[RPBE//rev-vdW-DF2] atomic H adsorbed on Ru(10-15) precovered with 1.2 dmpd per nm², 1.69 nm² cell, dmpd: 2,4-dimethylpentadienyl (remark: the same calculation in rev-vdW-DF2 missed its lab check on clean surfaces): energy of formation from H2(g) = -0.55 eV
[HISS] near-interfacial Si-site C in the SiO2/4H-SiC(11-20) system, 6.8 Å into the 4H-SiC from interface 1, at a site bonded to 4 C, Fermi level at the VBM of 4H-SiC, against graphite and Si (remark: one site in one model; not checked against measurements): defect formation energy in charge state 0 = 4.14 eV